Computed values

Calculations on HgCd2S2Se [P3m1] with PBEsol (remark: without LO-TO splitting) yield a highest Γ-point phonon frequency of 281 1/cm. Calculations on V3GaC2 [P63/mmc, no. 194] with PET-OMat-S (machine-learned potential) (remark: without LO-TO splitting) yield a highest Γ-point phonon frequency of 679 1/cm. Calculations on K3AsS4 [I-43m, no. 217] with r2SCAN+D3(BJ)-ATM (remark: without LO-TO splitting) yield a highest Γ-point phonon frequency of 384 1/cm. Calculations on RbUF6 [R-3] with LDA+U (remark: doubtful; without LO-TO splitting) yield a highest Γ-point phonon frequency of 603 1/cm. Calculations on PuAl2 [P6/mmm, no. 191] with r²SCAN (remark: not the ground state; doubtful: it relaxed to a cell whose proportions differ from the given one's by over 8%; without LO-TO splitting) yield a highest Γ-point phonon frequency of 353 1/cm. Calculations on La2Pt2In [P4/mbm, no. 127] with PBEsol (remark: without LO-TO splitting) yield a highest Γ-point phonon frequency of 155 1/cm. With PBEsol, we obtain for Ba4Au2BiP [Pmmm] (remark: without LO-TO splitting) a highest Γ-point phonon frequency of 152 1/cm. Calculations on C52H46O4 [P-1, no. 2] (at 3 GPa) with r2SCAN+D3(BJ) (remark: without LO-TO splitting) yield a highest Γ-point phonon frequency of 3279 1/cm. With HSE06+D3(BJ), we obtain for C16Cl8N2 [P-1, no. 2] (remark: without LO-TO splitting) a highest Γ-point phonon frequency of 2333 1/cm. Calculations on Y2N3 [P-3m1, no. 164] with PET-OMat-S (machine-learned potential) (remark: doubtful: it relaxed to a cell whose proportions differ from the given one's by over 8%; without LO-TO splitting) yield a highest Γ-point phonon frequency of 421 1/cm. With PET-OMat-S (machine-learned potential), we obtain for MoBO4 [I-4] (remark: doubtful: it relaxed to a cell whose proportions differ from the given one's by over 8%; without LO-TO splitting) a highest Γ-point phonon frequency of 954 1/cm. With r2SCAN+D3(BJ), we obtain for PAt3 [R-3] (remark: without LO-TO splitting) a highest Γ-point phonon frequency of 266 1/cm. With MACE-MPA-0 (machine-learned potential), we obtain for Ni2Cu7 [Immm] (remark: without LO-TO splitting) a highest Γ-point phonon frequency of 243 1/cm. Calculations on PuSi [Fm-3m] with LDA (remark: not the ground state; without LO-TO splitting) yield a highest Γ-point phonon frequency of 247 1/cm. With PET-MAD-S 1.6 (machine-learned potential), we obtain for Hf6N6TeS2 [P-31m, no. 162] (remark: without LO-TO splitting) a highest Γ-point phonon frequency of 669 1/cm. Calculations on NbSi4C5 [R3m, no. 160] with MACE-MPA-0 (machine-learned potential) (remark: without LO-TO splitting) yield a highest Γ-point phonon frequency of 828 1/cm.